Calculated properties

[DFT (PBEsol)] ZrCaP2O8 in C2/m, monoclinic: ε(0) = 16.1
[DFT (PBEsol)] InPOS3 in P1, triclinic: ε(0) = 8.4
[DFT (PBEsol)] AlInHgTe4 in I-4, tetragonal (remark: doubtful): ε(0) = 14.6
[r2SCAN meta-GGA] sodium stannate (Na2SnO3) in C2/c, monoclinic: ε(0) = 6.1
[DFT (PBEsol)] ZrTlLiF6 in P312, trigonal: ε(0) = 9.8
[r2SCAN+D3(BJ)-ATM] CdZn3Ba2O6 in C2, monoclinic: ε(0) = 25.9
[r2SCAN meta-GGA] SnPb3O6 in R-3, rhombohedral, -1% strain applied along the [11-20] axis: ε(0) = 62.1
[SOGGA] lithium niobite (LiNbO2), (10-10) plane strained biaxially by +2%: ε(0) = 15.7
[DFT (PBEsol)] Ba2H3Br in P-3m1, trigonal: ε(0) = 10.8
[DFT (PBEsol)] MoLuO4Cl in P-1, triclinic: ε(0) = 9.4
[DFT (PBEsol)] B4PAsSb2 in I-42m, tetragonal (remark: doubtful): ε(0) = 11.3
[DFT (PBEsol)] La4Ba2S7O in R3m, rhombohedral: ε(0) = 15.7
[r2SCAN meta-GGA] Al3In2As5 in I-4m2, tetragonal: ε(0) = 11.9
[DFT (PBEsol)] PbMg2GeP2As2 in C2, monoclinic (remark: doubtful): ε(0) = 16.5
[DFT (PBEsol)] GaB4As3PSb in P1, triclinic, -2.4% strain applied along the [100] axis: ε(0) = 11.9
[r2SCAN meta-GGA] Au2InAsSe4 in P1, triclinic: ε(0) = 11.4
[r2SCAN meta-GGA] K2HOCl in P21/m, monoclinic: ε(0) = 5.8
[r2SCAN meta-GGA] TiO2(B) in C2/m, +0.75% shear strain between [001] and [010]: ε(0) = 29.9 [experimental value: unstrained TiO2 (rutile, P42/mnm): static permittivity 104 (ceramic, at microwave frequency)]
[r2SCAN meta-GGA] CoCaLiH6 in F-43m, cubic: ε(0) = 12.1
[r2SCAN+D3(BJ)-ATM] InLiKCsCl6 in P3m1, trigonal: ε(0) = 9.9
[DFT (PBEsol)] SnCd2SiP4 in I-4, tetragonal, (110) plane strained biaxially by +2.4% (remark: doubtful): ε(0) = 15.3
[DFT (PBEsol)] AuAg2RbS2 in C2/m, monoclinic, (010) plane strained biaxially by +0.8%: ε(0) = 9.1
[r2SCAN meta-GGA] CaBa2S3 in Immm, orthorhombic: ε(0) = 19.7
[DFT (PBEsol)] AuZnKSe2 in Cmme, orthorhombic (remark: doubtful): ε(0) = 15.6